First-principles data

strontium nitride iodide (space group No. 194)
functional: r2SCAN+rVV10
nearest neighbours (Sr–N): 2.65 Å
nearest neighbours (Sr–I): 3.43 Å

Ba3MgIrO6 (space group R-3c)
functional: r2SCAN meta-GGA
bulk over shear modulus: 2.23
longitudinal sound speed: 4.94 km/s
transverse sound speed: 2.61 km/s
mean sound speed: 2.92 km/s
Debye temperature: 350 K
minimum lattice thermal conductivity: 0.91 W/(m K)